LAK run on BaAg2GeSeTe3 (space group P1), Br substituting for Te (site 3 of 3), 1 in 12 finished: theoretical gap between filled and empty levels = 0.000 eV
DFT-PBEsol run on monoclinic IrTi2Ge2(100) surface (space group C2/m, no. 12), t_film = 8.7 Å finished: surface energy = 1.87 J/m2
DFT-HSE06 run on hexagonal CrY3BeS7 (space group P63, no. 173), Cu_i× defect, supercell of 24 atoms (remark: not the ground state; doubtful: the moment doesn't fit the electron count, so bands are partly filled on this k-mesh) finished: theoretical widest gap near the Fermi level = 1.250 eV, theoretical gap between filled and empty levels = 0.000 eV, net spin moment of the cell = 6 μB, largest spin moment on one atom = 2.974 μB
DFT (LDA) run on rhombohedral Al4Pt2Mn(10-11) surface (space group R-3m, no. 166), t_film = 10.8 Å finished: net magnetic moment = 0.27 μB/atom
r²SCAN-L run on hexagonal Al3Cu2La (space group P6/mmm, no. 191), Pd_Cu defect, substituted fraction x = 1/18 finished: density of states within about 0.4 eV of the Fermi level = 0.317 states/eV per atom
SCAN+rVV10 run on Zr4O (space group Pm-3m) finished: density of states within about 0.4 eV of the Fermi level = 0.774 states/eV per atom
DFT-r2SCAN run on orthorhombic RhZrGe(010) surface (space group Pnma, no. 62), t_film = 8.0 Å finished: density of states within about 0.2 eV of the Fermi level = 0.568 states/eV per atom
r²SCAN+rVV10 run on monoclinic GaCoZr2(100) surface (space group P21/m, no. 11), t_film = 10.2 Å finished: density of states within about 0.2 eV of the Fermi level = 0.568 states/eV per atom
MS-PBEl run on Co3Al (space group P-6m2), (11-20) surface, 7.7 Å film (remark: doubtful: it includes the strain energy of another functional's geometry) finished: surface energy = 2.00 J/m2
DD-r²SCANH run on orthorhombic InLaOSe2 (space group Aem2, no. 39), V_La× defect, supercell of 30 atoms (remark: doubtful: the moment doesn't fit the electron count, so bands are partly filled on this k-mesh) finished: theoretical widest gap near the Fermi level = 1.080 eV, theoretical gap between filled and empty levels = 0.000 eV, net spin moment of the cell = 0.500 μB, largest spin moment on one atom = 0.124 μB
DFT-r2SCAN run on orthorhombic Sc4P3S (space group Cmmm, no. 65) finished: formation energy = -1.88 eV/atom
DFT-PBEsol run on monoclinic AuRuLa4(001) surface (space group C2/c, no. 15), t_film = 12.2 Å finished: work function = 2.71 eV
DFT-r2SCAN run on monoclinic CoV10 (space group C2/m, no. 12) finished: volume = 12.9 Å³/atom
HISS run on orthorhombic Sr2GeO4(010) surface (space group Fddd, no. 70), t_film = 5.2 Å finished: electron affinity = 2.11 eV
DFT-HSE06 run on rhombohedral Mn3Nb2Ge (space group R-3m, no. 166), Ta_Nb defect, with 25% tantalum finished: density of states within about 0.4 eV of the Fermi level = 0.551 states/eV per atom, spin polarisation near the Fermi level = 12.98 %, net spin moment of the cell = 19.91 μB, largest spin moment on one atom = 3.975 μB
HSE12+SOC run on monoclinic Al2In3NP4(010) surface (space group Cm, no. 8), t_film = 3.9 Å (remark: doubtful: it includes the strain energy of another functional's geometry) finished: surface energy = 0.62 J/m2